Simulation summary

OH-terminated amorphous SiO2 (4.1 OH nm⁻²), HCOOH adsorbed, 1.45 nm² periodic slab, gas held at 10 Pa | transition-state theory on r2SCAN+rVV10 (remark: not checked against measurements; one patch of a glass that a learned potential made; the slab has a lower form) | log10 of the equilibrium fractional coverage by the intact molecule, ignoring reactions (250 °C) -5.0